Crystal  Functional  Lattice mismatch strain with Ge(001) for the best simple match that retains symmetry [%]
L21 Mn₂CoAl  DFT (r2SCAN)  4.1